We ran DFT (r2SCAN) on a complex of added hydrogen and a trivalent carbon center (back-bonded to three Si) near the interface in SiO2-covered 4H-SiC(11-20) (0.9 Å deep in the 4H-SiC, measured from interface 1) (remark: one site in one model; this method missed its lab check) and found that its C–H bond length in charge state 0 is 1.097 Å, its harmonic C-H stretch wavenumber, charge state 0 is 3036 cm^-1, its anharmonic carbon-hydrogen stretching wavenumber, charge 0 is 2919 cm^-1, its harmonic C-D bond-stretching wavenumber, charge state q = 0 is 2229 cm^-1 and its anharmonic fundamental C–²H stretch wavenumber, charge state 0 is 2165 cm^-1.